Simulation summary

DFT-r2SCAN predicts that a Zn atom (bonded to 4 O and 1 H; to 5 O without the defect; 2.06 Å from the defect) at an O vacancy holding one H (charge +1; as H on metal; the missing O was bonded to 2 In and 2 Zn; nearest metals Zn at 2.0 Å, Zn at 2.1 Å, In at 2.1 Å, In at 2.4 Å and Zn at 3.4 Å) in a-InZnO (In:Zn = 1:2) (remark: such values missed their lab check; a learned potential made the glass) has a nuclear quadrupole coupling constant C_Q of ⁶⁷Zn of 24.4 MHz and an asymmetry parameter η of the electric field gradient tensor of 0.28.
DFT-r2SCAN predicts that a Zn atom (bonded to 4 O at 1.85 to 2.40 Å) in amorphous InGaZnO4 (defect-free, quenched sample 2) (remark: such values missed their lab check; a learned potential made the glass) has a nuclear quadrupole coupling constant C_Q of ⁶⁷Zn of 43.2 MHz and an asymmetry parameter η of the electric field gradient tensor of 0.65.
HSE06 on r²SCAN geometries predicts that a Zn atom (bonded to 5 O; 2.49 Å from the defect) at interstitial H (charge +1; as a hydroxyl; nearest metals Zn at 2.5 Å, In at 2.5 Å, In at 2.6 Å, Ga at 2.7 Å and In at 3.1 Å) in amorphous In-Ga-Zn oxide (In:Ga:Zn = 2:1:1) (remark: such values missed their lab check; a learned potential made the glass) has a nuclear quadrupole coupling constant C_Q of ⁶⁷Zn of 13.6 MHz.
r²SCAN with semicore states gives a Zn atom (bonded to 5 O at 1.99 to 2.20 Å) in amorphous multicomponent oxide with In, Ga and Zn cations in a mole ratio of 2:1:3 (quenched sample no. 2, free of defects) (remark: such values missed their lab check; a learned potential made the glass) a nuclear quadrupole coupling constant C_Q of ⁶⁷Zn of 17.4 MHz.
LAK on r²SCAN geometries predicts that a Zn atom (bonded to 3 O; to 4 O without the defect; 2.53 Å from the defect) at an O vacancy (charge +2; the missing O was bonded to 1 In and 3 Zn; nearest metals In at 2.1 Å, Zn at 2.3 Å, Zn at 2.5 Å, Zn at 2.8 Å and Ga at 3.4 Å) in amorphous multicomponent oxide with In, Ga and Zn cations in a mole ratio of 1:1:2 (remark: such values missed their lab check; a learned potential made the glass) has a nuclear quadrupole coupling constant C_Q of ⁶⁷Zn of 51.0 MHz.
LAK on r²SCAN geometries gives a Zn atom (bonded to 4 O; 2.45 Å from the defect) at interstitial H (charge -1; as a hydroxyl; nearest metals Zn at 2.3 Å, Zn at 2.5 Å, In at 2.8 Å, In at 2.8 Å and Zn at 2.9 Å) in amorphous multicomponent oxide with In, Ga and Zn cations in a mole ratio of 3:1:2 (remark: such values missed their lab check; a learned potential made the glass; it may ionize in a larger cell; metals trap two of the electrons, and in HSE06 such forms are almost never as stable as charge +1) a nuclear quadrupole coupling constant C_Q of ⁶⁷Zn of -23.7 MHz.
LAK on r²SCAN geometries gives a Zn atom (neighbours O at 1.94, 2.04 and 2.07 Å; H at 1.66 Å; nearest metal Ga at 2.83 Å; 1.66 Å from the defect) at an O vacancy holding one H (charge +1; as H on metal; the missing O was bonded to 1 In, 1 Ga and 1 Zn; nearest metals Zn at 1.8 Å, In at 2.2 Å, Ga at 2.7 Å, Zn at 3.3 Å and Zn at 3.7 Å) in amorphous In-Ga-Zn oxide (In:Ga:Zn = 1:3:2) (remark: such values missed their lab check; a learned potential made the glass) a nuclear quadrupole coupling constant C_Q of ⁶⁷Zn of 20.7 MHz and an asymmetry parameter η of the electric field gradient tensor of 0.32.
LAK on r²SCAN geometries gives a Zn atom (bonded to 4 O; 3.13 Å from the defect) at an O vacancy (charge 0; the missing O was bonded to 2 In and 2 Zn; nearest metals In at 1.7 Å, Zn at 2.3 Å, In at 2.5 Å, Zn at 2.6 Å and Zn at 3.1 Å) in amorphous In-Zn oxide (In:Zn = 1:3) (remark: such values missed their lab check; a learned potential made the glass; it may ionize in a larger cell; includes a lasting rearrangement of the glass) a nuclear quadrupole coupling constant C_Q of ⁶⁷Zn of 22.9 MHz.
DFT-r2SCAN gives a Zn atom (bonded to 4 O; 3.46 Å from the defect) at interstitial H (charge -1; as a hydroxyl; nearest metals Ga at 2.5 Å, Zn at 2.6 Å, Zn at 2.6 Å, In at 2.6 Å and Zn at 2.7 Å) in amorphous multicomponent oxide with In, Ga and Zn cations in a mole ratio of 1:1:4 (remark: such values missed their lab check; a learned potential made the glass; it may ionize in a larger cell; metals trap two of the electrons, and in HSE06 such forms are almost never as stable as charge +1; the sign means little, as η is near 1) a nuclear quadrupole coupling constant C_Q of ⁶⁷Zn of -17.7 MHz and an asymmetry parameter η of the electric field gradient tensor of 0.95.
LAK on r²SCAN geometries gives a Zn atom (bonded to 5 O; to 4 O without the defect; 3.63 Å from the defect) at an O vacancy (charge 0; the missing O was bonded to 3 In and 1 Ga; nearest metals Ga at 1.6 Å, In at 1.8 Å, In at 2.4 Å, In at 2.7 Å and In at 3.4 Å) in amorphous multicomponent oxide with In, Ga and Zn cations in a mole ratio of 3:1:1 (remark: such values missed their lab check; a learned potential made the glass) a nuclear quadrupole coupling constant C_Q of ⁶⁷Zn of 26.2 MHz.
LAK on r²SCAN geometries predicts that a Zn atom (bonded to 4 O; 2.49 Å from the defect) at interstitial H (charge +1; as a hydroxyl; nearest metals Zn at 2.3 Å, Zn at 2.4 Å, Ga at 2.5 Å, Zn at 2.5 Å and Zn at 2.6 Å) in a-GaZnO (Ga:Zn = 1:2) (remark: such values missed their lab check; a learned potential made the glass) has a nuclear quadrupole coupling constant C_Q of ⁶⁷Zn of 21.3 MHz.
DFT-r2SCAN gives a Zn atom (bonded to 4 O at 1.89 to 2.08 Å) in amorphous multicomponent oxide with In, Ga and Zn cations in a mole ratio of 4:1:1 (quenched sample no. 3, free of defects) (remark: such values missed their lab check; a learned potential made the glass) a nuclear quadrupole coupling constant C_Q of ⁶⁷Zn of 34.0 MHz and an asymmetry parameter η of the electric field gradient tensor of 0.48.